First-principles data

When Au on Si's site next to Sb on Si's site in diamond cubic Si (space group Fd-3m) (charge 0, spin 1, about C3v symmetry, nucleus: Si with 4 Si at 2.36 Å, 7.69 Å from the atom with the most spin, mean of 6 alike) is calculated with r2SCAN on HSE06 geometries (remark: the ground state is unsure; the isotropic part lacks core polarization), the Si-29 contact hyperfine constant is -4.74 MHz and the A_dip(²⁹Si) (A∥ = A_iso + 2A_dip) is -1.03 MHz. We ran DD-PBE0 on HSE06 geometries on a F atom occupying a C lattice site complexed with a vanadium atom occupying a Si lattice site in 4H-CSi (space group P6₃mc) (4H polytype, charge +3, spin 1/2, on the quasi-cubic site of C and the quasi-cubic site of Si, about C1 symmetry, nucleus: Si with 4 C at 1.86 to 1.90 Å, 3.23 Å from the atom with the most spin) (remark: the isotropic part lacks core polarization) and found that its Si-29 contact hyperfine constant is -10.4 MHz and its A_dip(²⁹Si) (A∥ = A_iso + 2A_dip) is -0.73 MHz. We ran HSE06 hybrid DFT on the Si_C–Cᵢ pair in C (space group Fd3̄m) (charge +1, spin 1/2, about Cs symmetry, nucleus: Si with 4 C at 1.74 to 1.78 Å, part of the defect, 2.33 Å from the atom with the most spin) (remark: the isotropic part lacks core polarization) and found that its Si-29 contact hyperfine constant is 0.55 MHz and its A_dip(²⁹Si) (A∥ = A_iso + 2A_dip) is -1.31 MHz. We ran DD-PBE0 on HSE06 geometries on Sn on Ge's site next to a vacancy of Si in zinc-blende SiGe (space group F-43m) (an ordered alloy, charge 0, spin 1, about C3v symmetry, nucleus: Si with 4 Ge at 2.40 Å, 6.09 Å from the atom with the most spin, mean of 6 alike) (remark: the ground state is unsure; probably depends on the cell's size; the isotropic part lacks core polarization) and found that its Si-29 contact hyperfine constant is -2.48 MHz and its A_dip(²⁹Si) (A∥ = A_iso + 2A_dip) is -0.92 MHz. When the Cr_Si defect in sinoite (N₂OSi₂) (charge -2, spin 2, about C1 symmetry, nucleus: Si with 1 O at 1.58 Å and 3 N at 1.74 to 1.75 Å, 2.98 Å from the atom with the most spin) is calculated with r2SCAN on HSE06 geometries (remark: the isotropic part lacks core polarization), the Si-29 contact hyperfine constant is -4.87 MHz and the A_dip(²⁹Si) (A∥ = A_iso + 2A_dip) is -0.49 MHz. We ran HSE06 hybrid DFT on F on O's site next to Si on Hf's site in HfO2 (space group Pca21) (charge 0, spin 1/2, on the O site with 3 Hf at a mean 2.10 Å, about C1 symmetry, nucleus: Si with 3 O at 1.69 to 1.72 Å, part of the defect and with the most spin) (remark: this charge is never the stable one; the electron may be partly the host's own; the isotropic part lacks core polarization) and found that its Si-29 contact hyperfine constant is -1702 MHz and its A_dip(²⁹Si) (A∥ = A_iso + 2A_dip) is -58.0 MHz. When the N_O–Naᵢ pair in alpha-quartz O₂Si (space group P3₂21) (charge +1, spin 1/2, about C1 symmetry, nucleus: Si with 3 O at 1.59 to 1.63 Å and 1 N at 1.72 Å, 1.72 Å from the atom with the most spin) is calculated with DD-PBE0 on HSE06 geometries (remark: the isotropic part lacks core polarization), the Si-29 contact hyperfine constant is 40.6 MHz and the A_dip(²⁹Si) (A∥ = A_iso + 2A_dip) is 0.45 MHz. When C on N's site next to Si on N's site in beta-Si3N4 (space group P63/m) (charge +1, spin 1/2, on the N site with 3 Si at a mean 1.73 Å and the N site with 3 Si at a mean 1.73 Å, about C1 symmetry, nucleus: Si with 3 N at 1.71 to 1.72 Å and 1 Si at 2.21 Å, 2.21 Å from the atom with the most spin) is calculated with PBEsol on HSE06 geometries (remark: this charge is never the stable one; the isotropic part lacks core polarization), the Si-29 contact hyperfine constant is -16.5 MHz and the A_dip(²⁹Si) (A∥ = A_iso + 2A_dip) is -4.12 MHz.